First-principles data

cubic Mg2NiAu in Fm-3m, cubic / PBEsol / energy of formation -0.34 eV per atom